two-atom system of uncharged Na and Cl in free space, lowest-energy state found, with respect to the isolated atoms | scalar-relativistic MP2 (remark: not checked against measurements) | interaction energy (0.125 Å apart) 9578.8 eV | interaction energy (0.15 Å apart) 7050.2 eV | interaction energy (0.2 Å apart) 4132.6 eV | interaction energy (0.25 Å apart) 2596.2 eV | interaction energy (0.3 Å apart) 1733.3 eV | interaction energy (0.35 Å apart) 1222.7 eV